Simulation summary

With HSEsol, we obtain for Cd replacing Bi in a sheet of BiSbSeTe2 (1 in every 4 substituted) (remark: doubtful) a net spin moment of the cell of 0.004 μB and a largest spin moment on one atom of 0.001 μB. With vdW-DF-cx, we obtain for a (001)-oriented TiTa2N3 surface (I4/mmm, #139) (thickness t = 13.0 Å) a work function of 2.8 eV. Calculations on N replacing C in TaMoC2 (P-6m2, #187) (1 in every 24 substituted) with PBE yield a density of states within about 0.4 eV of the Fermi level of 0.482 states/eV per atom. With optB86b-vdW, we obtain for ordered GaTe0.5Se0.5 (Cm, #8) (remark: doubtful: it includes the strain energy of another functional's geometry) a formation energy of -0.4 eV per atom. With PBE, we obtain for B replacing C in Nb2W3C2N3 (P-6m2, #187) (1 in every 8 substituted) a lattice constant a of 2.943 Å, a lattice constant c of 14.36 Å, a mean distance from the doped site to its 6 nearest neighbours of 2.241 Å and a change in volume per atom of 0.381 %. With PBEsol, we obtain for TiNbO4 (Cmmm, #65) a density of states within about 0.2 eV of the Fermi level of 0.563 states/eV per atom. Calculations on a (10-10)-oriented 1T-nickel ditelluride surface (P-3m1, #164) (thickness t = 13.3 Å) with PBE (remark: doubtful) yield a density of states within about 0.2 eV of the Fermi level of 0.594 states/eV per atom. With MEAM (force field), we obtain for FeCo6 (R-3m) an elastic constant C44 of 82.65 GPa, a Poisson's ratio (Hill average) of 0.310, a longitudinal speed of sound in a polycrystal of 6.066 km/s, a transverse speed of sound in a polycrystal of 3.182 km/s and an elastic Debye temperature of 473.6 K. With r2SCAN, we obtain for TaWMoN3 (R3) (under +0.75% of biaxial strain in the (0001) plane) a density of states within about 0.4 eV of the Fermi level of 0.491 states/eV per atom. Calculations on MgSn2Br6 (P-31m, #162) with LDA yield a lowest optical phonon at the zone centre (negative if imaginary) of 24.27 cm⁻¹. Calculations on NbW3Se7S (Pm, #6) with PET-OMAD-S (machine-learned potential) (remark: doubtful: it includes the strain energy of another functional's geometry) yield an energy of mixing from NbW3Se8 and NbW3S8 in the Pm structure of 7.728 meV/atom. With PET-MAD-S 1.6 (machine-learned potential), we obtain for W6MoN7 (P-6m2, #187) an elastic constant C44 of 86.94 GPa and a Poisson's ratio (Hill average) of 0.332. Calculations on a (001)-oriented Mg2ZnO3 surface (Immm, #71) (thickness t = 4.5 Å) with HSE06@PBE yield a theoretical band gap of 2.0 eV. Calculations on otavite (cadmium carbonate) with r2SCAN yield a theoretical widest gap near the Fermi level of 3.178 eV and a theoretical gap between filled and empty levels of 3.178 eV. Calculations on the (11-20) surface of InAlSb2 (P3m1) (8.9 Å film) with PBEsol yield a surface energy of 0.4 J/m². Calculations on FeRu3Zn2Ge2 (I4mm, #107) with PBEsol yield a net magnetic moment of 0.3 μB per atom. Calculations on a (010)-oriented MnSbS2Br surface (C2/m, #12) (thickness t = 3.8 Å) with PBEsol yield an electron affinity of 4.3 eV. With r2SCAN, we obtain for a neutral Al interstitial in GaAl2AsSb2 (P1) (24-atom cell, from the pure elements) (remark: doubtful: it includes the strain energy of another functional's geometry) a formation energy of 2.0 eV. With PBE, we obtain for a (11-20)-oriented ordered LiCl0.75Br0.25 surface (R-3m, #166) (thickness t = 9.3 Å) an electron affinity of 1.8 eV. With LDA, we obtain for a neutral missing P atom (site 2 of 3) in a sheet of silicon phosphide (supercell of 36 atoms) (remark: doubtful) a work function of 5.6 eV. With r2SCAN, we obtain for ordered Sn0.25Si0.75 (Fmm2, #42) a theoretical band gap of 0.3 eV. Calculations on Mn3Co2IrGe6 (Cmmm, #65) with LDA yield a density of states within about 0.4 eV of the Fermi level of 0.678 states/eV per atom, a spin polarisation near the Fermi level of 9.24 % and a largest spin moment on one atom of 1.766 μB. With LAK, we obtain for Ti3C2Ge (P63/mmc) a density of states within about 0.4 eV of the Fermi level of 0.311 states/eV per atom. With SCAN, we obtain for SnGeSi2O8 (P-1, #2) a mean electron effective mass of 0.33 electron masses.